| formula | case | method | remark | base-10 logarithm of the rate constant in s⁻¹ at 200 °C | base-10 logarithm of the rate constant in s⁻¹ at 300 °C | base-10 logarithm of the rate constant in s⁻¹ at 400 °C |
|---|---|---|---|---|---|---|
| inward migration of nitrogen at the Al/Ru-terminated (110) surface of RuAl | the most weakly bound atom of an adsorbed layer of 5.3 N atoms/nm² (4 per cell), with the others left on the surface, from its most stable site on the surface to that up to 2.15 Å deep | RPBE + harmonic transition-state theory on rescaled rev-vdW-DF2 geometries and vibrations | not checked against measurements | -2.0 | 0.6 | 2.5 |